First-principles data

Within HSE06 ΔSCF on r²SCAN+rVV10 geometries, an N atom (bonded to 2 C and W; one of 2 alike) of gaseous bis(tert-butylimido)bis(dimethylamido)tungsten (W(NtBu)2(NMe2)2) (gas phase, single molecule) (remark: its lab check passed, but lacked some of these elements) is found to have a core-level N 1s binding energy (from the vacuum level, calibrated to one measured line) of 403.38 eV and a core-level N 1s binding-energy shift (relative to N bonded to 3 H in gaseous NH3) of -2.14 eV.
Within HSE06 ΔSCF on r²SCAN+rVV10 geometries, a surface N atom (bonded to 3 Si, and to B of the adsorbate; 0.1 Å below the adsorbate-free surface's top heavy atom) beside intact adsorbed BCl3 on bare β-Si3N4(0001) (coverage 0.67 per nm²) (remark: its lab check passed, but had no case like this; the surface is metastable, as it has a lower form; at best metastable, as a reacted form is lower) is found to have a core-level N 1s binding energy (from the vacuum level of the adsorbate-free surface, calibrated to one measured line) of 404.83 eV and a core-level N 1s binding-energy shift (relative to the substrate's own line) of 2.17 eV.
An N atom (bonded to 2 H and C) of gaseous methylamine (MeNH2) (gas phase, single molecule) was studied in RPBE ΔSCF on r²SCAN+rVV10 geometries, where its core-level N 1s binding energy (from the vacuum level, calibrated to one measured line) equals 405.08 eV and its core-level N 1s binding-energy shift (relative to N bonded to 3 H in gaseous NH3) equals -0.44 eV.
Within HSE06 ΔSCF on r²SCAN+rVV10 geometries, an N atom (in C9H24HfN3; bonded to 2 C and Hf, and to In of the surface) of the adsorbed product of the step O-H* + Hf(NEtMe)4 → O-Hf(NEtMe)3* + HNEtMe on surface-hydroxylated bixbyite-structured In2O3(111) bearing 3.4 bridge-bonded OH per nm² (surface coverage 0.56 nm⁻²) (remark: its lab check passed, but had no case like this; the product may have lower forms) is found to have a core-level N 1s binding energy (from the vacuum level of the adsorbate-free surface, calibrated to one measured line) of 401.98 eV.